SrMgAg2 (No. 62)
functional: r2SCAN
remark: the crystal is unstable
energy released on reaction with solid magnesium: 0.18 eV per Mg atom